DFT results

Formula, Symmetry, System, Theory, Remark, Result
Na4Se5S, "Cm, no. 8", -, DFT (PBEsol), -, formation enthalpy -0.64 eV atom⁻¹
GeSi2N4, "P2_1/m, no. 11", "C replacing N (site 3 of 4), 1 in every 16 substituted", DFT (PBE), -, calculated largest spacing between adjacent energy levels near the Fermi level 2.360 eV; calculated gap between the highest occupied and lowest unoccupied levels 0.808 eV
Hf2ZrS2Se4, Cm, -, r²SCAN+D3(BJ), doubtful, conduction-band effective mass 0.56 m0
hcp Ru (10-10), "P6_3/mmc, no. 194", film thickness 9.3 Å, DFT (r2SCAN), -, density of states within about 0.2 eV of the Fermi energy 1.243 states/eV per atom
Zn3STe2 (11-20), "P3m1, no. 156", film thickness 4.1 Å, DFT (PBEsol), -, electron affinity (EA) 3.03 eV
cubic K2SiF6, -, "neutral K vacancy, supercell size: 36 atoms, reference: pure elements", DFT (LDA), doubtful: it includes the strain energy of another functional's geometry, E_form 7.53 eV
In5As2Sb3 (100), "I-4m2, no. 119", film thickness 9.2 Å, DFT (PBE), -, mean distance to the closest neighbouring atom 2.749 Å; film thickness t from the outermost nuclear positions 7.896 Å; minimum distance between any two atoms 2.650 Å
Hf4CN3, "Pm-3m, no. 221", "B replacing C, 1 in every 4 substituted", DFT (PBEsol), -, substitution energy E_sub 0.69 eV
FeCo (010), "Cmme, no. 67", film thickness 7.9 Å, WC, -, WF 4.69 eV
c-Si (111), -, 15.7 Å thick hydrogen-passivated film, DFT (PBEsol), -, VBM depth below vacuum 4.70 eV
SnPt, -, "(10-10) film, roughly 7 Å in thickness, outermost Sn sites occupied by In", DFT (PBEsol), -, mean distance to the closest neighbouring atom 2.676 Å; height difference Δz between the highest and lowest atoms 5.401 Å; nearest-neighbour separation between a substitutional atom and the host film 2.677 Å
InGa2PAs2, Imm2, -, HSE06@PBE, -, calculated VBM–CBM gap 1.20 eV